Computed values

1. Hf4Co7Ge6 in Im-3m, -1.5% biaxial strain in the (110) plane: PET-OMat-S (machine-learned potential) mean atomic volume 13.9 A^3/atom